DFT results

DFT (PBE) predicts that cubic lithium thallium indium fluoride LiTl2InF6 (No. 225) (+2% uniaxial strain parallel to [001]) (remark: without LO-TO splitting) has a top zone-centre optical mode of 451 cm⁻¹.